Calculated properties

HSE06@PBE run on wolframite InTaO4 (P2/c) finished: calculated band gap = 5.43 eV
PBEsol run on NaSb (P4/mmm), on the lattice of NaBi finished: mean distance to the nearest neighbour = 3.364 Å, mean distance from the Sb site to its 12 nearest neighbours = 3.397 Å